{"formula": "Pt7Cu", "sg": "Fm-3m", "case": "Sb substituting for Pt (next to 2 Cu and 10 Pt), 1 in 28", "xc": "SOGGA", "density of states within about 0.4 eV of the Fermi level [states/eV per atom]": 1.080}
{"formula": "trigonal Fe6BSi2", "sg": "P31m", "xc": "HSE06", "density of states within about 0.4 eV of the Fermi level [states/eV per atom]": 0.271, "spin polarisation near the Fermi level [%]": -46.50, "largest spin moment on one atom [μB]": 2.687}
{"formula": "orthorhombic FeB4", "case": "Cu substituting for Fe, substitution level 1/8", "xc": "r2SCAN", "density of states within about 0.4 eV of the Fermi level [states/eV per atom]": 0.306}
{"formula": "orthorhombic Ca2Zn3GaGe4", "sg": "C222", "case": "Si substituting for Ge (site 1 of 3), substitution level 1/12", "xc": "optB88-vdW", "density of states within about 0.4 eV of the Fermi level [states/eV per atom]": 0.264}
{"formula": "orthorhombic Bi2Sb2SeTe5", "sg": "Imm2", "xc": "OFR2", "density of states within about 0.4 eV of the Fermi level [states/eV per atom]": 0.576}
{"formula": "monoclinic HfRh6Al5", "sg": "C2/m", "xc": "PBEsol", "density of states within about 0.4 eV of the Fermi level [states/eV per atom]": 0.376}
{"formula": "orthorhombic Fe5Ga3", "sg": "Cmmm", "xc": "HISS", "remark": "doubtful: it relaxed to a cell whose proportions differ from the given one's by over 8%", "density of states within about 0.4 eV of the Fermi level [states/eV per atom]": 0.248, "spin polarisation near the Fermi level [%]": -15.77, "largest spin moment on one atom [μB]": 3.175}
{"formula": "orthorhombic Sr2Au3Ga", "sg": "Pmm2", "case": "neutral vacant Au site (next to 3 Au), 24-atom host supercell", "xc": "HSE06", "density of states within about 0.4 eV of the Fermi level [states/eV per atom]": 0.450}
{"formula": "TiCo2Al5", "sg": "P2/m", "xc": "OFR2", "density of states within about 0.4 eV of the Fermi level [states/eV per atom]": 0.613}
{"formula": "trigonal Sr3NbTi2O9", "sg": "P-3m1", "case": "N substituting for O (next to 2 Ti), substitution level 1/27", "xc": "r2SCAN", "density of states within about 0.4 eV of the Fermi level [states/eV per atom]": 0.173}
{"formula": "trigonal Mg2HfPt3", "sg": "P-3m1", "case": "neutral vacant Mg site (next to 3 Hf, 3 Mg and 8 Pt), 36-atom host supercell", "xc": "HSE06", "density of states within about 0.4 eV of the Fermi level [states/eV per atom]": 0.377}
{"formula": "Ba2Ga3Si", "sg": "P-6m2", "case": "Sb substituting for Si, 1 in 4", "xc": "r2SCAN", "density of states within about 0.4 eV of the Fermi level [states/eV per atom]": 0.453}
{"formula": "tetragonal TiTa2Nb5", "sg": "I4/mmm", "case": "Zr substituting for Ti, substitution level 1/4", "xc": "PBEsol", "density of states within about 0.4 eV of the Fermi level [states/eV per atom]": 1.480}
{"formula": "cubic Ti2Rh6B", "sg": "Fm-3m", "case": "neutral vacant Ti site, 36-atom host supercell", "xc": "PBEsol", "density of states within about 0.4 eV of the Fermi level [states/eV per atom]": 0.623}
{"formula": "tetragonal TiNb3C2N2", "sg": "I4/mmm", "xc": "HISS", "density of states within about 0.4 eV of the Fermi level [states/eV per atom]": 0.312}
{"formula": "tetragonal Fe3Co2Ni3", "sg": "P4mm", "xc": "WC", "density of states within about 0.4 eV of the Fermi level [states/eV per atom]": 1.065, "spin polarisation near the Fermi level [%]": -51.24, "largest spin moment on one atom [μB]": 2.564}